HSE06 run on BaIrRhB2 (I-4m2), (100) surface, 3.9-Å-thick slab finished: work function Φ = 4.32 eV